[AM05] Cs2GeCl5I (I4mm, tetragonal): cell volume per atom = 34 Å³/atom